First-principles data

DFT-r2SCAN gives Fe3In4 (C2/m) an E_f of 0.11 eV per atom.

DFT-PBEsol gives SbScO₃ (R3m) a B_0 of 87 GPa.

DFT-PBEsol gives In8GaSn6 (R-3) a lowest ω_opt(Γ) (< 0 if imaginary) of 18.50 1/cm.

r2SCAN+SOC gives tin-site bismuth in Sn₂ZnPt₉ (P4/mmm) (1-in-8 replacement) (remark: doubtful: it includes the strain energy of another functional's geometry) an energy of substitution of 1.66 eV.

DFT (LDA) predicts that neutral carbon in an interstitial position in Cu₇Rh (Fm-3m) (calculated in a cell of 32 atoms) has a N(E) within ~0.4 eV of E_F of 0.391 states/eV per atom.

MGGAC predicts that the (110) surface plane of Ga₂PBi (I-42d) (6.2 Å slab) has an ionization energy of 4.98 eV.

rSCAN gives lead-site indium (site 3 of 3) in CdPb₃S₂Te₂ (Pm) (8.33% In-doped) a theoretical widest DOS gap near the Fermi level E_F of 0.446 eV and a theoretical E_gap (HOMO-LUMO) of 0.000 eV.

DFT-r2SCAN gives the (11-20) surface plane of AlInTe₂ (R3m) (6.1 Å slab) an EA of 4.00 eV.

DFT-r2SCAN predicts that the (010) surface plane of NiPdSr₂As₄ (Amm2) (11.1 Å slab) has a theoretical bandgap of 0.00 eV.

DFT-PBEsol predicts that the (010) surface plane of GaAgSTe (Cc) (12.7 Å slab) has a γ_surf of 0.32 J/m^2.

DFT-PBEsol predicts that the (100) surface plane of In₄SbTe₃ (I4/mmm) (15.3 Å slab) has a workfunction of 4.29 eV.

DD-RSH-CAM gives titanium-site selenium in ilmenite-type TiNiO₃ (1-in-8 replacement) (remark: not the ground state) a theoretical widest DOS gap near the Fermi level E_F of 4.167 eV, a theoretical E_gap (HOMO-LUMO) of 4.167 eV, a total spin magnetic moment of the cell of 16 Bohr magnetons and a maximum local spin moment of 1.819 Bohr magnetons.

r2SCAN+rVV10 gives the (11-20) surface of LaTiNi2Ge2 (P-3m1) (8.2 Å film) (remark: doubtful: it includes the strain energy of another functional's geometry) a γ_surf of 1.90 J/m^2.

r2SCAN+SOC predicts that the (100) surface plane of PdRh₂ (I4/mmm) (8.1 Å slab) has a γ_surf of 2.28 J/m^2.

DFT-HSE06 gives platinum-site cobalt in Pt₄Zr₂HfSb₄ (Fmm2) (1-in-12 replacement) (remark: doubtful: a missing or small moment may come from starting with too little spin, or none) a theoretical widest DOS gap near the Fermi level E_F of 1.217 eV, a theoretical E_gap (HOMO-LUMO) of 0.000 eV, a total spin magnetic moment of the cell of 0.000 Bohr magnetons and a maximum local spin moment of 0.000 Bohr magnetons.

DFT-PBEsol gives the (10-10) surface plane of VRbBr₃ (P6₃/mmc) (19.0 Å slab) a magnetic moment of 0.60 μ_B/atom.

DFT-PBEsol gives Ca4Al3GaO10 (Cm) an average volume per atom of 11.4 Å³/atom.